Computed values

With r2SCAN+rVV10, we obtain for CoTh2Br2 (C2/m) a number of 4p electrons per bromine atom in filled states of 5.3 and a centre of gravity of the occupied Br 4p states with respect to the Fermi energy of -4.58 eV.
Calculations on KPbPu2Cl8 (P2/m) with r2SCAN+U yield a number of 3p electrons per potassium atom in filled states of 5.9, a centre of gravity of the occupied K 3p states with respect to the Fermi energy of -14.82 eV, a number of 6s electrons per lead atom in filled states of 1.9, a centre of gravity of the occupied Pb 6s states with respect to the Fermi energy of -9.20 eV, a number of 6p electrons per lead atom in filled states of 1.0 and a number of 6d electrons per plutonium atom in filled states of 1.1.
With r2SCAN, we obtain for Rh4MgCa2Sb3 (#115) a number of 4d electrons per rhodium atom in filled states of 8.7, a centre of gravity of the occupied Rh 4d states with respect to the Fermi energy of -2.52 eV, a number of 5s electrons per antimony atom in filled states of 1.6, a centre of gravity of the occupied Sb 5s states with respect to the Fermi energy of -10.31 eV, a number of 5p electrons per antimony atom in filled states of 3.7 and a centre of gravity of the occupied Sb 5p states with respect to the Fermi energy of -3.89 eV.
Calculations on AlZrB4 (#191) with r2SCAN yield a number of 4d electrons per zirconium atom in filled states of 2.9, a centre of gravity of the occupied Zr 4d states with respect to the Fermi energy of -3.22 eV, a number of 3p electrons per aluminum atom in filled states of 1.4, a centre of gravity of the occupied Al 3p states with respect to the Fermi energy of -8.10 eV, a number of 2p electrons per boron atom in filled states of 2.6 and a centre of gravity of the occupied B 2p states with respect to the Fermi energy of -5.01 eV.
With r2SCAN, we obtain for AgY3 (#62) a number of 4d electrons per yttrium atom in filled states of 2.1, a centre of gravity of the occupied Y 4d states with respect to the Fermi energy of -1.10 eV, a number of 4d electrons per silver atom in filled states of 9.7 and a centre of gravity of the occupied Ag 4d states with respect to the Fermi energy of -5.34 eV.
Calculations on Ru3CaB2 (#191) with r2SCAN yield a number of 4d electrons per ruthenium atom in filled states of 7.3, a centre of gravity of the occupied Ru 4d states with respect to the Fermi energy of -2.50 eV, a number of 2p electrons per boron atom in filled states of 2.4 and a centre of gravity of the occupied B 2p states with respect to the Fermi energy of -3.76 eV.
Calculations on Co3Gd2Si5 (#72) with r2SCAN yield a number of 3p electrons per silicon atom in filled states of 2.8 and a centre of gravity of the occupied Si 3p states with respect to the Fermi energy of -3.80 eV.
With r2SCAN, we obtain for InAg2Ho (#225) a number of 5d electrons per holmium atom in filled states of 2.3, a centre of gravity of the occupied Ho 5d states with respect to the Fermi energy of -2.41 eV, a number of 4d electrons per silver atom in filled states of 9.7, a centre of gravity of the occupied Ag 4d states with respect to the Fermi energy of -5.29 eV, a number of 5s electrons per indium atom in filled states of 1.2 and a centre of gravity of the occupied In 5s states with respect to the Fermi energy of -6.06 eV.
With r2SCAN+rVV10, we obtain for C5H6N4O (#4) a number of 2p electrons per carbon atom in filled states of 2.3, a carbon 2p band centre (filled states only, valence band top at zero) of -5.72 eV, a number of 1s electrons per hydrogen atom in filled states of 0.5, a hydrogen 1s band centre (filled states only, valence band top at zero) of -6.93 eV, a number of 2p electrons per oxygen atom in filled states of 4.5 and an oxygen 2p band centre (filled states only, valence band top at zero) of -4.58 eV.
With r2SCAN+U+rVV10, we obtain for MnCaI4 (#12) a number of 3d electrons per manganese atom in filled states of 5.3, a manganese 3d band centre (filled states only, valence band top at zero) of -3.79 eV, a number of 5p electrons per iodine atom in filled states of 5.6 and an iodine 5p band centre (filled states only, valence band top at zero) of -1.63 eV.
Calculations on LiV2F10·2H2O (P1) with r2SCAN+U+rVV10 yield a number of 2p electrons per fluorine atom in filled states of 5.5 and a fluorine 2p band centre (filled states only, valence band top at zero) of -4.53 eV.
With r2SCAN+rVV10, we obtain for ErHoK2Te4 (#10) a number of 3p electrons per potassium atom in filled states of 6.0, a potassium 3p band centre (filled states only, valence band top at zero) of -13.87 eV, a number of 5d electrons per holmium atom in filled states of 1.8, a number of 5d electrons per erbium atom in filled states of 1.8, a number of 5s electrons per tellurium atom in filled states of 1.7 and a tellurium 5s band centre (filled states only, valence band top at zero) of -10.23 eV.
With r2SCAN+rVV10, we obtain for C2H6O2S (Cmcm) a number of 2p electrons per carbon atom in filled states of 3.4, a carbon 2p band centre (filled states only, valence band top at zero) of -3.87 eV, a number of 1s electrons per hydrogen atom in filled states of 0.6, a hydrogen 1s band centre (filled states only, valence band top at zero) of -4.36 eV, a number of 2p electrons per oxygen atom in filled states of 4.8 and an oxygen 2p band centre (filled states only, valence band top at zero) of -2.03 eV.
Calculations on InAu2Er2 (#127) with r2SCAN yield a number of 5d electrons per erbium atom in filled states of 2.2, a centre of gravity of the occupied Er 5d states with respect to the Fermi energy of -2.78 eV, a number of 5d electrons per gold atom in filled states of 9.5, a centre of gravity of the occupied Au 5d states with respect to the Fermi energy of -5.30 eV, a number of 5s electrons per indium atom in filled states of 1.2 and a centre of gravity of the occupied In 5s states with respect to the Fermi energy of -5.64 eV.
With r2SCAN, we obtain for antiperovskite SnFe3N (#221) a number of 2p electrons per nitrogen atom in filled states of 4.3 and a centre of gravity of the occupied N 2p states with respect to the Fermi energy of -6.43 eV.
With r2SCAN+U, we obtain for Cs2Ni(SO4)2·6H2O (#14) a number of 3p electrons per sulfur atom in filled states of 1.2, a sulfur 3p band centre (filled states only, valence band top at zero) of -5.69 eV, a number of 2p electrons per oxygen atom in filled states of 5.0 and an oxygen 2p band centre (filled states only, valence band top at zero) of -3.15 eV.